HSE06 run on monoclinic hafnium dioxide, Mn on the Hf site (Mn_Hf), net spin 4 μB at charge -1 and 5 μB at charge -2 finished: trap level E_t − E_v (-/2-) = 2.86 eV, trap depth E_c − E_t (-/2-) = 2.86 eV